Calculated properties

formula & case & method & remark & result \\
\hline
surface reaction Pt(CO)$_2$_ads → Pt(CO)_ads + CO_ads over Pt(111) & - & r2SCAN+rVV10//rev-vdW-DF2 & this method puts whole depositions too far uphill & Δ$_r$E for separately adsorbed species -0.23 eV \\
the reaction cyclo[CH(CH2CH3)CH2CH2CH2CH2]* → cyclo[C(CH2CH3)CH2CH2CH2CH2]* + H* on Ir(100) & - & optB88-vdW//rev-vdW-DF2 & not checked against measurements & Δ$_r$E for separately adsorbed species -0.03 eV \\
elementary step CH$_2$CHCHCH* + * → CHCHCHCH* + H* on Ni$_2$Al$_3$(10-11) with Al termination & - & r2SCAN+rVV10//rev-vdW-DF2 & not checked against measurements & Δ$_r$E for separately adsorbed species 0.34 eV \\
loss of the acetylacetonate ligand from Al(acac)(CH$_3$)$_2$* giving Al(CH$_3$)$_2$* + acac* on Mo(111) & acac: acetylacetonate & optB88-vdW//rev-vdW-DF2 & this method puts whole depositions too far uphill & Δ$_r$E for separately adsorbed species -0.01 eV \\
the reaction C2H6* → C2H5* + H* on W(110) & - & RPBE//rev-vdW-DF2 & not checked against measurements & Δ$_r$E for separately adsorbed species -0.37 eV \\
Si(001)-(2×1), bare except at the reaction site & reaction GeH3* → GeH2* + H* (decomposition of an adsorbed fragment; the group's H moves to a surface Si atom that is three or more bonds from its site) at the two atoms of one dimer (Si-GeH3 and Ge-H), periodic surface cell, 2.36 nm² & rev-vdW-DF2//r2SCAN+rVV10 & not checked against measurements; a bare dimer is flat rather than buckled in some state & Δ$_r$E 0.52 eV; reaction energy to the product, at the best site found -0.93 eV \\
reaction Al(EtCp)(CH3)2* → Al(EtCp)(CH3)* + CH3* on Al-terminated NiAl(100) & - & r2SCAN+rVV10//rev-vdW-DF2 & this method puts whole depositions too far uphill; an adsorbate's ring lies on the surface, and has nearly left its metal & Δ$_r$E for separately adsorbed species -0.12 eV \\
(0001)-oriented LaF$_3$ surface & ligand transfer F* + Ga(CH3)3 → CH3* + GaF(CH3)2, which hands CH3 to a top La atom (originally bonded to 9 F), 1.33 nm^2 surface supercell & ωB97M-V//r2SCAN+rVV10 & not checked against measurements; the ligand ends on another atom & reaction energy ΔE = E(separated products) − E(separated reactants) 1.66 eV; energy change on desorption of the gaseous product 1.01 eV \\